Compound	Space group	Case	Theory	Result
NaCaLaF₆	P3	Y_La, 1-in-6 replacement	r²SCAN	length of lattice vector a 6.041 Å; unit cell dimension c 3.722 Å; average of the 9 shortest interatomic distances from the doping site 2.336 Å; relative change in volume per atom -1.446 %
BaLa₄FeCu₄O₁₃	P4/m	-	r²SCAN	length of lattice vector a 8.594 Å; unit cell dimension c 3.912 Å